Simulation summary

Task: estimate the LDA result for ordered Hg0.5Zn0.5S0.5Se0.5 (R3m, No. 160).
Answer: V/N 23.1 Å³/atom

Q: What does GGA-PBEsol give for In2PBi (P3m1, No. 156)?
A: The V/N is 31.2 Å³/atom.

Task: estimate the AM05 result for TiAl2PbO6 (I-42m, No. 121) (5 GPa).
Answer: electron band mass 1.42 mₑ

Task: estimate the PET-MAD-S 1.6 (machine-learned potential) result for HfTiSi2O8 (Pm) (-2% biaxial strain in the (001) plane).
Answer: elastic strain energy 9.890 meV per atom and average in-plane normal stress (+ tensile, − compressive) -8.335 GPa

Task: estimate the r²SCAN result for Ca2Sr2As2O (Cmm2, No. 35) ((100) biaxial strain, ε = +2%).
Answer: computed smallest direct gap 1.758 eV

Task: estimate the PET-MAD-S 1.6 (machine-learned potential) result for ordered Ge0.5Si2.5N4 (Pm, No. 6) ((010) biaxial strain, ε = -1.5%).
Answer: elastic strain energy 7.960 meV per atom and average in-plane normal stress (+ tensile, − compressive) -8.073 GPa

Q: What does AM05 give for Ti4LaBa2LiO12 (I4/mmm, No. 139)?
A: The electron band mass is 0.55 mₑ.

Q: What does SevenNet-0 (machine-learned potential) give for ordered NaCl0.5Br0.5 (R-3m, No. 166) (in the unit cell of Ag2ClBr)?
A: The bulk elastic modulus is 30 GPa.

Task: estimate the GGA-PBE result for Hf2ScNaO6 (I-42m, No. 121).
Answer: mh* (harmonic average over directions) 1.250 mₑ

Task: estimate the LDA result for a two-dimensional crystal of ZnPbSe2 (biaxial strain ε∥ = +3%) (remark: doubtful).
Answer: valence band maximum below the vacuum level 6.26 eV

Task: estimate the rev-vdW-DF2 result for MoPdGe (P4/nmm).
Answer: near-Fermi-level density of states (DOS, window half-width ≈ 0.2 eV) 0.639 states/eV per atom

Q: What does GGA-PBEsol give for HfZr4NbN6 (Cm)?
A: The V/N is 11.5 Å³/atom.

Q: What does HSE06@PBE give for a two-dimensional crystal of WSe2?
A: The computed bandgap energy is 2.06 eV.

Q: What does r²SCAN give for a two-dimensional crystal of ordered AlSe0.5S0.5 (biaxial strain ε∥ = -2%)?
A: The lowest Γ-point phonon frequency excluding acoustic modes (imaginary reported as negative) is 76.16 cm⁻¹.

Q: What does PET-OMat-S (machine-learned potential) give for Ga4W (Immm, No. 71)?
A: The bulk elastic modulus is 108 GPa.

Task: estimate the HSE06@PBE result for GeSi2O6 (C2).
Answer: computed bandgap energy 6.49 eV